DFT results

Formula & Symmetry & Method & Calculated band gap [eV] \\
\hline
trigonal RaAs2O6 & P-31m & DFT (r2SCAN) & 4.01 \\